orthorhombic ClIO₄Pb₂Sb₂ (Amm2) was studied in HSE, where its average distance from Cl to its 20 nearest neighbors equals 3.790 Å.